Calculated properties

[r2SCAN+rVV10] C19H13N (P-1): effective mass of electrons at an angle of 25° to [110] = 2.1 m₀, effective mass m_n* for electrons 13° away from the c axis = 3.0 m₀, m_e* at 25° from a = 7.6 m₀
[r2SCAN+rVV10] RbCdNpTe3 (No. 11): m_e*[010] = 0.19 m₀, electron effective mass along [100] = 1.0 m₀, m_e* (⊥ ab) = 5.2 m₀
[r2SCAN+rVV10] Tc3Se4Cl (P-1): m_e* at 9° from a = 0.53 m₀, electron effective mass at 14° from the b axis = 2.4 m₀, m_e* at 7° from the ab-plane normal = 12 m₀
[r²SCAN] yttrium cyanamide (No. 167): m_e* (∥ ab) = 2.5 m₀, electron m* (∥ c) = 1.0 m₀
[r²SCAN] Pb3Ti2O7 (No. 139): m_e* (∥ ab) = 0.50 m₀
[r²SCAN] Na4OsH6 (R-3c): m_e* (∥ ab) = 0.70 m₀, electron m* (∥ c) = 0.64 m₀
[r2SCAN+rVV10] C14H15N3O4S (No. 2): m_e* at 4° from a = 11 m₀
[r2SCAN+rVV10] K3Ho3PaS8 (No. 166): m_e* (∥ ab) = 0.84 m₀, electron m* (∥ c) = 0.88 m₀
[r2SCAN+U] ThUO4 (R-3m): m_e* (∥ ab) = 3.3 m₀
[r2SCAN+rVV10] Rb3BP2 (No. 15): effective electron mass m*_e (∥ [10−1]) = 0.44 m₀, effective electron mass m*_e (∥ [101]) = 0.69 m₀, m_e*[010] = 1.0 m₀
[r2SCAN+U] CdIn2UCl8 (No. 10): effective mass of electrons at an angle of 19° to [10−1] = 40 m₀
[r2SCAN+U] CuMg14CoO16 (No. 47): electron m* (∥ c) = 1.3 m₀, electron effective mass along [100] = 1.8 m₀